Simulation summary

PBEsol + non-self-consistent spin-orbit coupling on rescaled r²SCAN geometries run on WC in P-6m2, free-standing 0.43 nm thick (0001) film, 3 atomic layers, both faces W-terminated, 300 K, current along [1-100] (remark: not checked against measurements) finished: width-normalized ballistic conductance = 3.85 G₀/nm, area-normalized ballistic conductance = 0.704 ×10¹⁵ S/m², (G_bal/A)/(G_bal/A)_bulk = 2.36, bulk-normalized conductivity (CRTA, same τ as bulk) = 2.43